Simulation summary

| crystal | system | functional | remark | defect-induced initial-state ΔE_B(Hf 4f) for one atom at a distance of 2.6 Å from the defect center [eV] | defect-induced initial-state ΔE_B(O 1s) for one atom at a distance of 2.9 Å from the defect center [eV] | initial-state ΔBE(O 1s) due to the defect (single atom, lower ΔBE of 2 site types 3.1 Å from defect center) [eV] | initial-state O 1s BE shift due to the defect for the atom with the higher of 2 distinct values 3.1 Å from its center [eV] | defect-induced initial-state ΔE_B(Hf 4f) for one atom at a distance of 3.2 Å from the defect center [eV] | defect-induced initial-state ΔE_B(O 1s) for one atom at a distance of 3.2 Å from the defect center [eV] |
|---|---|---|---|---|---|---|---|---|---|
| a-Hf0.5Zr0.5O2/a-SiO2 stack | O vacancy (charge +2; 2.7 Å into the amorphous Hf0.5Zr0.5O2 from the interface; nearest its centre are O at 1.5 Å, O at 1.7 Å and Zr at 1.8 Å) in a stack | PBEsol on HSE06 geometries | atoms' shifts narrowly missed their lab check; one small model of the interface; includes a wider rearrangement of the stack; atoms move off their sites | 0.95 | 0.02 | -0.23 | 0.45 | -0.04 | 0.44 |